Sc₃AlN₄ (space group No. 12) was studied in PET-MAD-S 1.6 (machine-learned potential), where its volume equals 11 Å³/atom.
In₃Ga₂AlP₆(100) (space group No. 5) (18.0 Å thick film) was studied in PBEsol, where its E_surf equals 0.7 J/m^2.
HfO₂(100) (space group No. 137) (9.0 Å thick film) was studied in r2SCAN, where its electron affinity χ equals 1.6 eV. In experiments on HfO2 (phase not stated), the electron affinity is 2.5 eV.
Neutral antisite Ni on the Pd sublattice in Fe₅CoPd₂Ni₂ (space group No. 10) (30-atom supercell, elemental reference states) was studied in MACE-MPA-0 (machine-learned potential), where its formation enthalpy equals 0.0 eV.
Within PBE, the (11-20) surface of Ag2CeAs2 (space group P-3m1) (8.7 Å film) is found to have a mean NN distance of 2.698 Å, a separation of the film's two opposite outermost atomic planes of 6.675 Å and a shortest interatomic distance d_min of 2.616 Å.
Within LDA, Si3Ge (space group P-4m2) is found to have a volume of 20 Å³/atom.
Within PBEsol+SOC, a 2D slab of Ga₂SSe (remark: doubtful) is found to have an ionization energy of 6.1 eV.
Within HSE06, In₃PAsSb(010) (space group No. 8) (8.7 Å thick film) is found to have an ionization energy of 5.3 eV.
A substitutional Li impurity in hcp Sc (space group No. 194) (1 of 36 replaced) was studied in PBEsol, where its a equals 3.270 Å, its unit-cell parameter c equals 5.083 Å, its ⟨dNN⟩ (dopant site, 12-fold coordination) equals 3.231 Å and its change in cell volume per atom equals -0.407 %.
Within optB88-vdW, a Ga atom occupying a Si lattice site (site 1 of 2) in PtPdSi₂ (space group No. 31) (1 of 16 replaced) (remark: doubtful: it includes the strain energy of another functional's geometry) is found to have a substitution energy E_sub of -0.4 eV.
BaLiTeF (space group No. 129) was studied in PBEsol, where its a equals 4.467 Å, its unit-cell parameter c equals 9.616 Å, its density equals 5.035 g/cm^3, its mean NN distance equals 2.711 Å and its shortest interatomic distance d_min equals 2.649 Å.
Within LDA, GeSc₂Se₂Te₂ (space group No. 44) is found to have a calculated maximum gap around the Fermi energy of 0.295 eV and a calculated energy gap between occupied and unoccupied states of 0.295 eV.
Within PBE, the (0001) surface of Ni2In3 (space group P-3m1) (5.4 Å film) is found to have a calculated energy gap of 0.0 eV.
Within r2SCAN, VNiSi(110) (space group No. 216) (7.8 Å thick film) is found to have a maximum local spin moment of 1.853 μB.
Within HSE06@PBE, a 2D slab of Bi₃SbTe₆ (space group No. 6) (2 monolayers) is found to have an ionization energy of 5.0 eV.
A neutral Nb-on-Ti antisite (site 2 of 2) in Ti4NbN5 (space group R-3m) (40-atom cell) was studied in r2SCAN, where its density of states within about 0.4 eV of the Fermi energy equals 0.398 states/eV per atom.
Within LDA, orthorhombic PbCl₂(010) (6.7 Å thick film) is found to have an ionization energy of 7.5 eV.
Within PBEsol, a Ru atom occupying an Ir lattice site in IrCo₃GeSi₃ (space group No. 146) (1 of 4 replaced) (remark: doubtful) is found to have a cell spin magnetic moment of 0.111 μB and a maximum local spin moment of 0.014 μB.
The (11-20) surface of Ga2PSb (space group R3m) (8.3 Å film) was studied in PBE, where its electron affinity χ equals 3.9 eV.
ScGaGeSiO₇ (space group No. 1) was studied in r2SCAN, where its Debye temperature derived from elastic moduli equals 569.7 K.
Within PBEsol, WMo₃N₂(100) (space group No. 44) (8.4 Å thick film) is found to have a WF of 4.1 eV.
Ga₃Al₂As₂P₃ (space group No. 8) was studied in PET-OMAD-S (machine-learned potential), where its volume equals 21 Å³/atom.
PdNiGe(100) (space group No. 129) (5.4 Å thick film) was studied in r2SCAN, where its density of states within about 0.2 eV of the Fermi energy equals 0.489 states/eV per atom.
Within rev-vdW-DF2, a 2D slab of MgPbO₂ (space group No. 99) (layer count 1) is found to have a mean NN distance of 2.094 Å, a vertical distance between the top and bottom atoms of 1.581 Å and an a of 3.967 Å.